Calculated properties

gas-phase fragmentation of precursor ion TiCl$_{4}$(AsH$_{3}$)⁺ to product ion TiCl$_{4}$⁺ and neutral AsH$_{3}$ / ωB97M-V//ωB97X-D3(BJ) (remark: not checked against measurements) / energy change on dissociation at 0 K: 2.05 eV
the gas-phase dissociation SiCl3(NEtMe)⁻ → SiCl3⁻ + NEtMe / ωB97M-V//ωB97X-D3(BJ) (remark: not checked against measurements) / energy change on dissociation at 0 K: 1.36 eV
gas-phase dissociation Nb(NtBu)Br2⁻ → Nb(NtBu)Br + Br⁻ / ωB97M-V//ωB97X-D3(BJ) (remark: not checked against measurements) / energy change on dissociation at 0 K: 2.86 eV
breakup of the free negative ion SbS$_{2}$⁻ into SbS and S⁻ fragments / ωB97M-V//ωB97X-D3(BJ) (remark: not checked against measurements) / energy change on dissociation at 0 K: 3.70 eV
the gas-phase dissociation MoCpCl2⁺ → MoCl2 + Cp⁺ / ωB97M-V//ωB97X-D3(BJ) (remark: not checked against measurements) / energy change on dissociation at 0 K: 4.77 eV
gas-phase dissociation Zr(tBu)Cl3⁻ → ZrCl3 + tBu⁻ / ωB97M-V//ωB97X-D3(BJ) (remark: not checked against measurements) / energy change on dissociation at 0 K: 3.98 eV
gas-phase dissociation iPr⁺ → CMe2⁺ + H, parent molecule: isopropyl radical / ωB97M-V//ωB97X-D3(BJ) (remark: not checked against measurements) / energy change on dissociation at 0 K: 4.60 eV
the gas-phase dissociation MoO2Cl(OiPr)⁺ → MoOCl(OiPr)⁺ + O / ωB97M-V//ωB97X-D3(BJ) (remark: not checked against measurements; the ion is at best metastable) / energy change on dissociation at 0 K: 3.91 eV